DFT results

1. CaSrPb2Te4 (P2/m): r2SCAN average distance between Pb and its 6 nearest neighbours 3.287 Å
2. BaPb2SrO4 (Cmmm): HSE06 average distance between Pb and its 6 nearest neighbours 2.636 Å